Simulation summary

1. bare Cu(111) versus amorphous HfO2 with 6.7 OH per nm², initial uptake of dichlorobis(cyclopentadienyl)hafnium after the inhibitor acetylacetone (enol) (100 Pa; a full layer wherever it stays), precursor at 10 Pa: transition-state theory on rev-vdW-DF2//r²SCAN+rVV10 (no better than guessing on published processes) (remark: this method missed its lab check on sticking probabilities; first steps on ideal surfaces, not a film's selectivity; one patch of a glass that a learned potential made; the limits are for a further step that takes 1 s or no time; this approach missed its lab check on selectivity; uptake on Cu(111) may be too low; uptake on HfO2 is rough) lower limit of log10 of the uptake rate on Cu(111) over that on HfO2 (150 °C) 14.1, lower limit of log10 of the uptake rate on Cu(111) over that on HfO2 (250 °C) 9.8, upper limit of log10 of the uptake rate on Cu(111) over that on HfO2 (150 °C) 21.0, upper limit of log10 of the uptake rate on Cu(111) over that on HfO2 (250 °C) 16.8